ordered Cd0.5Zn0.5O in R3m, (11-20) face, 6.9-Å-thick slab / DFT (LDA) / electron affinity 5.2 eV
2H-SiC, (10-10) face, 10.7 Å thick hydrogen-passivated film / DFT-PBE / electron affinity 2.2 eV
CdZnTe2 in P3m1, (11-20) surface, 6.8 Å film / HSE06@PBE / electron affinity 3.4 eV
Sb2Te3 in R-3m, 2D sheet, layer count 2 / DFT (LDA) / electron affinity 4.6 eV